Within r2SCAN on r2SCAN+rVV10 geometries, a surface Si atom (bonded to 3 N, and to C of the adsorbate; 0.2 Å below the adsorbate-free surface's top heavy atom; Si-N 1.71 to 1.88 Å, Si-adsorbate C 1.83 Å) beside reacted hexafluorobutadiene (split into C2F3 (on N and Si), C2F2 (on N and Si) and F (on Si)) on bare β-Si3N4(0001) (coverage 0.67 per nm²) (remark: the surface is metastable, as it has a lower form; other products may be lower) is found to have a Bader charge of Si (ground state) of 2.98 e and a Bader charge of Si (with the core hole, counting its charge) of 2.65 e.
Within r2SCAN on r2SCAN+rVV10 geometries, a Si atom (in C5H14OSbSiTe; bonded to 3 C and Te) of the adsorbed product of the step O-Sb(OEt)2* + Te(SiMe3)2 → O-Sb(OEt)(Te(SiMe3))* + SiMe3(OEt) (earlier: Sb(OEt)3 binds at O-H and loses OEt as EtOH) on (101) surface of α-cristobalite SiO₂ with a single-silanol density of 4.9 nm⁻² (adsorbed at a surface density of 0.61 × 10¹⁴ per cm²) (remark: the product may have lower forms; less sure, as electrons probably drifted into a level that the hole pulls down) is found to have a Bader charge of Si (with the core hole, counting its charge) of 1.36 e and an adsorbate's gain of Bader electrons with the core hole (which overstates the charge transfer) of 0.08.
Within r2SCAN on r2SCAN+rVV10 geometries, a surface Si atom (bonded to H and 3 Si; 1.2 Å below the adsorbate-free surface's top heavy atom) beside reacted HF (split into F (on Si) and H (on Si)) on bare Si(111), with adatoms and rest atoms (2×2) (coverage 0.65 per nm²) (remark: the real surface's full reconstruction is left out; other products may be lower) is found to have a Bader charge of Si (ground state) of 0.67 e and a Bader charge of Si (with the core hole, counting its charge) of -0.70 e.